Simulation summary

| Formula | Case | Functional | Remark | Energy of the transition state relative to the neutral passivated site alone and a hole at the valence edge of 4H-SiC [eV] | Energy of the final state relative to the neutral passivated site alone and a hole at the valence edge of 4H-SiC [eV] |
|---|---|---|---|---|---|
| a Si dangling bond (backed by three C) near the interface of nitrided SiO2 on the polar faces of 4H-SiC | 0.7 Å into the 4H-SiC from interface 1, the Si face, (0001), of 4H-SiC against nitrided SiO2, total charge +1, reaction: Si-H → bare Si + H on a nearby anion | r2SCAN meta-GGA | one path at one site in one model; the same calculation in HSE06 missed its lab check | 1.65 | 0.83 |